[r2SCAN+rVV10] gaseous 2-dimethylaminoethanol (Hdmae), N atom (bonded to 3 C), isolated molecule: smallest bonded N–C distance = 1.45 Å, d_max(N–C) = 1.46 Å
[transition-state theory on optB88-vdW//r2SCAN+rVV10] Ru(0001) (clean surface), reaction TiCl4 → TiCl4* (between the inhibitors) at a full inhibitor layer of bis(dimethylamino)dimethylsilane (bound by SiMe2(NMe2)2 → SiC6H17N2* + ½ H2; 1.9 per nm²), 1.57 nm² cell, gas at 10 Pa (remark: not checked against measurements; from a constrained structure, not a true saddle; the adsorbed precursor is ionized, so this holds only at about one per cell; the inhibitors move aside, over an unknown barrier; the top may be a constrained point on the way into the layer; with estimated vibrations): Arrhenius activation energy at 250 °C, relative to the adsorbed state = 0.41 eV, log10[k(250 °C)/s⁻¹] for the adsorbed precursor state reacting = 9.1
[PBE0-D3(BJ)//ωB97X-D3(BJ)] polar dissociation of an isolated CFCl₂Br molecule to CCl₂Br⁺ and F⁻ by electron impact (remark: not checked against measurements): thermodynamic threshold (T = 0 K) = 9.07 eV
[DD-r2SCAN + one-dimensional multiphonon theory with HSE06 coupling] monoclinic hafnium dioxide, H–Zr complex (Hᵢ–Zr(Hf)), net spin 1 μB at charge 0 and 0 μB at charge -1, in a metastable form at charge 0 (remark: one charge is never the lowest (negative U); the host also self-traps holes; other routes probably dominate; near or past the s-wave limit, so it only shows fast capture; depends on where the coupling is taken; such values missed their lab check badly, and real capture can be far faster): direct MPE hole capture cross section at 300 K (initial charge -1) = 7.6e-18 cm²
[PBE0-D3(BJ)/SMD//B3LYP-D4 with no outer waters and a literature proton hydration energy] reaction [BF₃(OH)]⁻(aq) ⇌ [BOF₃]²⁻(aq) + H⁺(aq) (remark: the same calculation in ωB97M-V/SMD missed its lab check; the method's mean absolute error on like measurements is 4.1 log units): acid ionization constant (pK_a) at 25 °C = 29.4
[CCSD(T)//ωB97X-D3(BJ)] gas-phase dissociation Se(SiMe3)Cl → SeCl + SiMe3 (remark: not checked against measurements): BDE(0 K) = 3.38 eV
[DFT-r2SCAN] In-Ga-Zn oxide (amorphous, 3:1:2 metal atomic ratio), H atom (neighbours Zn at 1.68 Å (which has 3 O), Zn at 1.79 Å (4 O); nearest O at 2.58 and 2.59 Å) at interstitial H (charge 0; as H on metal; nearest metals Zn at 1.7 Å, Zn at 1.8 Å, Zn at 3.0 Å, In at 3.6 Å and In at 3.7 Å) (remark: a learned potential made the glass; the structure isn't a minimum in HSE06; this form is never the stable one in HSE06): s contribution to the local spin moment in the PAW sphere = 0.085 electrons
[DD-PBE0 on HSE06 geometries] zinc-blende gallium(III) arsenide [F-43m, No. 216], P at the Ga position (P(Ga)), charge +1, spin 1/2, about C3v symmetry, nucleus: As with 4 Ga at 2.45 to 2.46 Å, 3.99 Å from the atom with the most spin, mean of 6 alike: ⁷⁵As NQCC = 9.30 MHz, integrated spin magnetization in the atom's Voronoi volume = 0.012 electrons
[r2SCAN-D4//ωB97X-D3(BJ)] gas-phase dissociative ionization e⁻ + GeMe3(NEtMe) → GeMe3⁺ + NEtMe + 2 e⁻ (remark: not checked against measurements): thermodynamic threshold (T = 0 K) = 9.25 eV
[harmonic transition-state theory on RPBE//rev-vdW-DF2] Ti(CH₃)(NH₂)Cl₃* → Ti(NH₂)Cl₃* + CH₃* on N/Ti-terminated TiN(100): base-10 logarithm of the forward reaction rate constant in s⁻¹ at 200 °C = -0.1, base-10 logarithm of the forward reaction rate constant in s⁻¹ at 300 °C = 2.0, base-10 logarithm of the forward reaction rate constant in s⁻¹ at 400 °C = 3.5, log10 of the reverse rate coefficient in s⁻¹ per surface site at 300 °C, for unit coverages of the reacting species = -2.0
[DFT-HSE06] V_O near the interface of m-HfO₂ (001) over amorphous SiO₂, 2.2 Å into the amorphous SiO2 from interface 1, total charge 0, reaction: among the atoms of Si-Si + HF, a step that breaks Hf-F, O-Si, Si-F, Si-O and Si-H and forms Si-H and Si-F (remark: one path at one site in one model; not checked against measurements): ΔE_rxn = 1.89 eV
[DFT-HSE06] in-layer S_int in 2H-MoS₂ (free-standing monolayer, ε_xx = ε_yy = −2%) (remark: the same atoms are lower as another defect; not checked against measurements): neutral formation energy referenced to α-S = 7.60 eV, E_f (q = 0, Mo-rich) = 9.04 eV, E_f (q = 0, S-rich) = 7.60 eV
[ωB97X-D3(BJ)] gaseous OsI, name: osmium monoiodide: internuclear separation R(Os–I) = 2.481 Å
[CCSD(T)//PBE0-D3(BJ)] gas-phase reaction WO2F2 → WOF2 + O (remark: not checked against measurements): bond-breaking enthalpy at 298 K = 678.9 kJ mol⁻¹
[binary-encounter-Bethe (BEB) theory on Hartree-Fock orbitals with an ωB97M-V threshold] gaseous AlH2(NEtMe), name: (ethylmethylamido)dihydridoaluminium (remark: not checked against measurements): total electron impact ionisation cross-section at 10 eV = 0.274 Å², total electron impact ionisation cross-section at 12 eV = 0.690 Å², total electron impact ionisation cross-section at 15 eV = 2.04 Å², total electron impact ionisation cross-section at 20 eV = 5.27 Å², total electron impact ionisation cross-section at 30 eV = 9.88 Å², total electron impact ionisation cross-section at 50 eV = 13.5 Å²
[DFT-r2SCAN] a-In-Ga-O (cation ratio In:Ga = 2:1), Ga atom (bonded to 4 O; 2.62 Å from the defect) at interstitial H (charge +1; as a hydroxyl; nearest metals In at 2.5 Å, In at 2.6 Å, Ga at 2.6 Å, In at 2.6 Å and In at 2.7 Å) (remark: not checked against measurements; a learned potential made the glass; without the cell's charged background, about 0.2 eV higher per unit of positive charge; with the core hole its sign may differ): ΔE_B(Ga 1s, initial state) with respect to the pristine-film Ga average = 0.37 eV, initial-state Ga 1s core-level binding energy shift relative to the same atom in the defect-free structure = 0.26 eV
[r2SCAN+rVV10] BPSG with an atomic ratio B:P:Si = 3:2:14 (modeled as Si₂₈B₆P₄O₇₅), reaction Si-O + H2O → Si-OH + H-O of one molecule with one Si-O bond, at one 1.61 Å bond picked as typical, with the attacked Si bonded to 4 O, and the leaving O to 2 Si at an angle of 144° to the bond (remark: this method missed its lab check on reaction energies; the glass is a bond-switching model): overall reaction energy from the free gas molecule and guest-free glass to the product (negative if downhill) = 0.45 eV
[r2SCAN on r2SCAN+rVV10 geometries] bare Al(111) slab, C atom (bonded to 2 H, C and Zn; one of 2 alike) of intact adsorbed ZnEt2, coverage 0.91 per nm² (remark: at best metastable, as a reacted form is lower): net Bader charge of the carbon atom in the ground state = -0.30 e, C Bader charge (core-hole state, incl. hole charge) = -1.14 e, gain in QTAIM electron population of the adsorbate due to the core hole (exaggerates the charge transfer) = 0.61
[r2SCAN-D4//ωB97X-D3(BJ)] gaseous Ti(OEt), name: ethoxotitanium (remark: not checked against measurements): negative-ion vertical detachment energy = 0.62 eV
[r2SCAN-D4//ωB97X-D3(BJ)] gas-phase dissociation Mg(iPr)Cl → MgCl + iPr (remark: not checked against measurements): BDE(0 K) = 1.83 eV
[DFT (LDA)] polar Pca2₁ phase of HfO₂ with 6.25 cat.% In and compensating vacancies on 1.56% of O sites, stress-free, one quasi-random Hf30In2O63 cell, uniform polarization reversal with the polar and spacer layers swapping roles (remark: the same calculation in r2SCAN+rVV10 missed its lab check; another path to the same state is lower; real films switch at far lower fields): intrinsic switching field from the maximum slope of the energy path, forward = 21.1 MV/cm, ideal coercive field from the steepest point of the switching energy profile, backward = 21.3 MV/cm
[HSE06 on r2SCAN geometries] In-Ga-Zn oxide (amorphous, 1:2:1 metal atomic ratio), O atom (bonded to 1 In, 1 Ga and 1 Zn; 2.98 Å from the defect) at an O vacancy (charge 0; the missing O was bonded to 1 In, 2 Ga and 1 Zn; nearest metals Ga at 1.6 Å, In at 1.7 Å, Ga at 2.1 Å, Zn at 2.5 Å and Zn at 3.6 Å) (remark: such values missed their lab check; a learned potential made the glass): NQCC C_Q for ¹⁷O = 5.20 MHz
[DFT-PBEsol] Ruddlesden-Popper-type Ca₃Zr₂O₇, (001) film at +2% biaxial strain, space group Cmc21, the ideal Ruddlesden-Popper cell's axes a ≤ b (remark: not checked against measurements): a-axis length = 4.103 Å, b-axis lattice constant = 4.103 Å, length of lattice vector c = 19.405 Å, V_cell/Z = 163.34 Å3, average bond angle at the anions bridging octahedra = 147.2 deg
[ωB97M(2)//PBE0-D3(BJ)] gas-phase reaction Si(NCO)4 + NH3 → Si(NCO)3(NH2) + HNCO (remark: not checked against measurements): heat of reaction at 298 K (ΔH, negative if exothermic) = 24.4 kJ mol⁻¹